Task: estimate the r²SCAN+U result for Sc2NiNa3O6 [C2/m].
Answer: ΔEf -2.53 eV/atom

Task: estimate the r²SCAN+U result for Cu5Mn2O18P4 [C2].
Answer: ΔEf -1.87 eV/atom

Task: estimate the r²SCAN+rVV10 result for OsRb2Cl4F2 [I4/mmm].
Answer: ΔEf -1.86 eV/atom

Task: estimate the DFT (r2SCAN) result for Os4Sc11 [Fm-3m].
Answer: ΔEf -0.39 eV/atom

Q: What does r²SCAN+rVV10 give for C12H14Cl2N2O8 [P-1]?
A: The ΔEf is -0.11 eV/atom.

Task: estimate the DFT (r2SCAN) result for PdScSb [P63mc].
Answer: ΔEf -1.05 eV/atom

Q: What does DFT (r2SCAN) give for La2CrAl3 [P63/mmc]?
A: The ΔEf is -0.39 eV/atom.

Q: What does r²SCAN+rVV10 give for Zn2MgBaBr8 [P-3]?
A: The ΔEf is -1.53 eV/atom.

Task: estimate the r²SCAN+rVV10 result for KRbSiTe2Se [C2/m].
Answer: ΔEf -0.89 eV/atom

Q: What does DFT (r2SCAN) give for LaYMg3 [Imma]?
A: The ΔEf is -0.07 eV/atom.

Task: estimate the DFT (r2SCAN) result for LuTeO3Br [Pnma].
Answer: ΔEf -2.21 eV/atom

Q: What does r²SCAN+rVV10 give for LaCsPo2 [R-3m]?
A: The ΔEf is -1.50 eV/atom.

Task: estimate the r²SCAN+U result for SnMnLi2O4 [I-4m2].
Answer: ΔEf -2.07 eV/atom

Task: estimate the r²SCAN+rVV10 result for C10H11MnO3 [P21/m].
Answer: ΔEf -0.27 eV/atom

Task: estimate the r²SCAN+rVV10 result for AlK2CsAs2 [Ibam].
Answer: ΔEf -0.64 eV/atom

Task: estimate the DFT (r2SCAN) result for Sr2SiF8 [C2/m].
Answer: ΔEf -3.89 eV/atom